DFT results

clean amorphous Al$_2$O$_3$ surface, Al atom (bonded to 3 Cl, and to 2 O of the surface) of intact adsorbed AlCl3, adsorbed at an areal density of 0.90/nm² by r2SCAN on r2SCAN+rVV10 geometries (remark: one small patch, and a learned potential made the glass; partly dissociated, with a bond stretched by over 18%; a bond of the surface opens) => Bader charge of Al (ground state) 2.43 e, Bader charge of Al (with the core hole, counting its charge) 2.65 e, adsorbate's gain of Bader electrons with the core hole (which overstates the charge transfer) 0.27
wurtzite aluminum nitride, Mg–Si complex (MgAl–SiAl), q = 0 by DFT (r2SCAN) => Bader charge of Al (mean over 2 atoms 3.4 Å from the defect's centre) 2.40 e, Bader charge of Al (mean over 5 atoms 4.1 Å from the defect's centre) 2.40 e